First-principles data

crystal & space group & method & remark & ΔE_mix vs. Immm CaMg5Ga2 and Immm CaMg5Al2 [meV per atom] \\
\hline
CaMg5AlGa & No. 15 & r2SCAN & doubtful: the cell and its end members may not have kept one structure & 7.358 \\